Simulation summary

[DFT (r2SCAN)] ScZrS3 (P21/m): nearest neighbours (Sc–S) = 2.53 Å, nearest neighbours (Zr–S) = 2.53 Å
[DFT (r2SCAN)] ordered Ba0.1Sr0.4Ca0.5 (P4/mmm, no. 123): nearest neighbours (Sr–Ca) = 4.11 Å, nearest neighbours (Ba–Ba) = 4.16 Å